Computed values

formula  space group  method  constant-volume specific heat capacity at 298 K [kJ/(kg K)]
AlCdCl₄  No. 2  r2SCAN+rVV10  0.482